triclinic HgZnPO4 (P-1, No. 2) / HSE06 / calculated least direct gap 4.51 eV / calculated band gap with spin-orbit coupling 4.48 eV
rhombohedral BeSnO3 (R-3c, No. 167) / HSE06 / calculated least direct gap 4.53 eV / density 5.82 g/cm³ / energy above competing phases 95 meV/atom